DFT results

Calculations on an O vacancy with one H 3.0 Å away (charge 0; as H on metal; the missing O was bonded to 2 Ga and 2 Zn; the metals nearest to the vacant site are Ga at 1.9 Å, Zn at 2.1 Å, Ga at 2.1 Å, Zn at 3.2 Å and Ga at 3.2 Å) in amorphous oxide of Ga and Zn in the atomic ratio 2:1 with DFT-HSE06 (remark: not checked against measurements; a learned potential made the glass) yield an energy with respect to the mean of the two adjacent charge states (positive means this state is never stable) of 1.34 eV.